5-cation-layer free-standing (111) slab of cubic P-43m HfO2, with 1 adsorbed HF per face in a 44 Å² surface unit cell by r2SCAN+rVV10 (remark: not checked against measurements; the film left that phase as it relaxed, and what it became depends on the search) → change from the bulk in the spacing between cation layers 1 and 2 (counted from the surface, mean of both faces) -0.1 %, change from the bulk in the spacing between cation layers 2 and 3 (counted from the surface, mean of both faces) 0.8 %
free-standing (201) slab of antipolar orthorhombic (Pbca) ZrO2 with 5 cation layers, Miller indices referred to a 10.1 × 5.3 × 5.1 Å cell, clean surface by r2SCAN+rVV10 (remark: this method missed its lab check; it may have no barrier to the lower form; only metastable) → change from the bulk in the spacing between cation layers 1 and 2 (counted from the face with the higher vacuum level) -22.3 %, change from the bulk in the spacing between cation layers 2 and 3 (counted from the face with the higher vacuum level) 13.1 %, change from the bulk in the spacing between cation layers 3 and 4 (counted from the face with the higher vacuum level) -2.9 %, change from the bulk in the spacing between cation layers 4 and 5 (counted from the face with the higher vacuum level) -5.0 %